Pd18Co2La3Si6 (Immm)
functional: DFT (r2SCAN)
calculated density: 9.32 g/cc
formation energy with respect to competing phases: 44 meV/atom
atomisation energy per atom: 4.97 eV/atom
total density of states (TDOS) at EF: 0.31 per eV per atom

Ag3V4Ba3 (Pmma)
functional: DFT (r2SCAN)
enthalpy of formation: -0.07 eV/atom